Calculated properties

transition-state theory on r2SCAN+rVV10 gives the reaction O-H* + MoCp2H2 → O-MoH2(C5H5)* + CpH (MoCp2H2 = bis(cyclopentadienyl)dihydridomolybdenum) at a full inhibitor layer of (dimethylamino)trimethylsilane (bound by SiMe3(NMe2) + H* → SiC3H9* + C2H7N; 2.7 per nm²) on amorphous Al<sub>2</sub>O<sub>3</sub> surface bearing 7.2 OH groups per nm² (1.11 nm² cell, gas at 10 Pa) (remark: not checked against measurements; from a constrained structure, not a true saddle; one patch of a glass that a learned potential made; the slab has a lower form; with estimated vibrations) a log10 of the first-order pre-exponential factor for reaction of the adsorbed species in s⁻¹ at 250 °C of 12.3 and a log10 of the first-order rate constant for reaction of the adsorbed species, in s⁻¹, at 250 °C of -30.4. transition-state theory on r2SCAN+rVV10 gives the reaction BuSH → SBu* + H* (by S-H scission, opening one of the surface's Si-O bonds; BuSH = butanethiol) on amorphous SiO<sub>2</sub> surface bearing 4.1 OH groups per nm² (1.45 nm² cell, gas at 10 Pa) (remark: this method missed its lab check on sticking probabilities; a lower path may exist; one patch of a glass that a learned potential made; the slab has a lower form; with estimated vibrations) a log10 of the first-order pre-exponential factor for reaction of the adsorbed species in s⁻¹ at 250 °C of 11.9 and a log10 of the first-order rate constant for reaction of the adsorbed species, in s⁻¹, at 250 °C of -2.7. transition-state theory on r2SCAN+rVV10 gives the reaction MoO2Cl2 → MoO2Cl* + Cl* at a full inhibitor layer of acetic acid (bound by AcOH → C2H3O* + O* + ½ H2; 3.9 per nm²), less one molecule per cell, on Mo (110), bare (1.54 nm² cell, gas at 10 Pa) (remark: not checked against measurements; with estimated vibrations) a log10 of the first-order pre-exponential factor for reaction of the adsorbed species in s⁻¹ at 400 °C of 13.2 and a log10 of the first-order rate constant for reaction of the adsorbed species, in s⁻¹, at 400 °C of 11.7. transition-state theory on r2SCAN+rVV10 predicts that the reaction Ta(NMe2)5 → Ta(NMe2)4* + NMe2* (with one of the surface's OH pulled off it and onto the Ta, so that the unit has no bond to the surface; Ta(NMe2)5 = pentakis(dimethylamido)tantalum) on amorphous HfO2 with 6.7 OH per nm² (1.19 nm² cell, gas at 10 Pa) (remark: this method missed its lab check on sticking probabilities; a lower, reacted state exists; one patch of a glass that a learned potential made; with estimated vibrations) has a log10 of the first-order pre-exponential factor for reaction of the adsorbed species in s⁻¹ at 250 °C of 13.1 and a log10 of the first-order rate constant for reaction of the adsorbed species, in s⁻¹, at 250 °C of 2.8. transition-state theory on r2SCAN+rVV10 predicts that the reaction PhSH → SH* + C6H5* (PhSH = benzenethiol) on bare TiN(100) (1.16 nm² cell, gas at 10 Pa) (remark: this method missed its lab check on sticking probabilities; with estimated vibrations) has a log10 of the first-order pre-exponential factor for reaction of the adsorbed species in s⁻¹ at 250 °C of 12.4 and a log10 of the first-order rate constant for reaction of the adsorbed species, in s⁻¹, at 250 °C of 6.0. transition-state theory on r2SCAN+rVV10 predicts that the reaction O-H* + HfCp2Me2 → O-Hf(C5H5)Me2* + CpH (HfCp2Me2 = bis(cyclopentadienyl)dimethylhafnium) on amorphous Ta<sub>2</sub>O<sub>5</sub> surface bearing 4.7 OH groups per nm² (1.27 nm² cell, gas at 10 Pa) (remark: this method missed its lab check on sticking probabilities; one patch of a glass that a learned potential made; the slab has a lower form; with estimated vibrations) has a log10 of the first-order pre-exponential factor for reaction of the adsorbed species in s⁻¹ at 250 °C of 12.5 and a log10 of the first-order rate constant for reaction of the adsorbed species, in s⁻¹, at 250 °C of -0.7. transition-state theory on r2SCAN+rVV10 gives the reaction Ru(EtCp)2 → Ru(EtCp)* + EtCp* (Ru(EtCp)2 = bis(ethylcyclopentadienyl)ruthenium) at a full inhibitor layer of iodoethane (bound by EtI → C2H5* + I*; 2.7 per nm²), less one molecule per cell, on Cu (111), bare (1.48 nm² cell, gas at 10 Pa) (remark: not checked against measurements; an unconfirmed saddle; the inhibitors move aside, over an unknown barrier; with estimated vibrations) a log10 of the first-order pre-exponential factor for reaction of the adsorbed species in s⁻¹ at 250 °C of 13.9 and a log10 of the first-order rate constant for reaction of the adsorbed species, in s⁻¹, at 250 °C of -8.5. transition-state theory on r2SCAN+rVV10 predicts that the reaction O-H* + MoCl5 → O-MoCl4* + HCl at a full inhibitor layer of (dimethylamino)trimethylsilane (bound by SiMe3(NMe2) + H* → SiC3H9* + C2H7N; 3.4 per nm²), less one molecule per cell, on amorphous TiO<sub>2</sub> surface bearing 4.1 OH groups per nm² (1.46 nm² cell, gas at 10 Pa) (remark: not checked against measurements; one patch of a glass that a learned potential made; with estimated vibrations) has a log10 of the first-order pre-exponential factor for reaction of the adsorbed species in s⁻¹ at 400 °C of 13.2 and a log10 of the first-order rate constant for reaction of the adsorbed species, in s⁻¹, at 400 °C of 7.3. transition-state theory on r2SCAN+rVV10 predicts that the reaction N-H* + HfCl4 → N-HfCl3* + HCl at a full inhibitor layer of butyltrihydroxysilane (bound by Si(nBu)(OH)3 + NH2* → SiC4H11O3* + NH3; 3.4 per nm²), less one molecule per cell, on amorphous Si<sub>3</sub>N<sub>4</sub> film surface with NH<sub>2</sub> and NH site densities of 4.3 and 4.3 nm⁻², respectively (1.16 nm² cell, gas at 10 Pa) (remark: not checked against measurements; an unconfirmed saddle; its edge-sharing tetrahedra may be unusually reactive; one patch of a glass that a learned potential made; the reference layer relaxed to a lower form; the slab has a lower form; with estimated vibrations) has a log10 of the first-order pre-exponential factor for reaction of the adsorbed species in s⁻¹ at 250 °C of 13.1 and a log10 of the first-order rate constant for reaction of the adsorbed species, in s⁻¹, at 250 °C of -3.8. transition-state theory on r2SCAN+rVV10 gives the reaction [C5H14NSi]* + Hf(OiPr)4 → OiPr* + [C5H14NSi]Hf(OiPr)3* (Hf(OiPr)4 = tetraisopropoxohafnium) at a full inhibitor layer of (dimethylamino)trimethylsilane (bound by SiMe3(NMe2) → SiC5H14N* + ½ H2; 2.0 per nm²) on W (110), bare (1.48 nm² cell, gas at 10 Pa) (remark: not checked against measurements; with estimated vibrations) a log10 of the first-order pre-exponential factor for reaction of the adsorbed species in s⁻¹ at 250 °C of 10.3 and a log10 of the first-order rate constant for reaction of the adsorbed species, in s⁻¹, at 250 °C of -11.4. transition-state theory on r2SCAN+rVV10 predicts that the reaction [C4H7O]* + Ru(EtCp)2 → EtCp* + [C4H7O]Ru(EtCp)* (Ru(EtCp)2 = bis(ethylcyclopentadienyl)ruthenium) at a full inhibitor layer of butanal (bound by butanal → C4H7O* + ½ H2; 6.1 per nm²), less one molecule per cell, on Co (0001), bare (1.47 nm² cell, gas at 10 Pa) (remark: not checked against measurements; a structure isn't fully relaxed; from a constrained structure, not a true saddle; the reference layer relaxed to a lower form; with estimated vibrations) has a log10 of the first-order pre-exponential factor for reaction of the adsorbed species in s⁻¹ at 250 °C of 13.1 and a log10 of the first-order rate constant for reaction of the adsorbed species, in s⁻¹, at 250 °C of -45.0. transition-state theory on r2SCAN+rVV10 gives the reaction Hf(NMe2)4 → HfC8H24N4(H2)* (in which the surface's O-H bond parts, with what it took from the surface in brackets; Hf(NMe2)4 = tetrakis(dimethylamido)hafnium) at a full inhibitor layer of (dimethylamino)trimethylsilane (bound by SiMe3(NMe2) + H* → SiC3H9* + C2H7N; 2.7 per nm²) on OH-terminated a-WO<sub>3</sub> (4.1 OH/nm²) as a model for tungsten native oxide (1.46 nm² cell, gas at 10 Pa) (remark: not checked against measurements; a higher saddle may lie on the way; from a constrained structure, not a true saddle; one patch of a glass that a learned potential made; with estimated vibrations) a log10 of the first-order pre-exponential factor for reaction of the adsorbed species in s⁻¹ at 250 °C of 9.6 and a log10 of the first-order rate constant for reaction of the adsorbed species, in s⁻¹, at 250 °C of -18.4.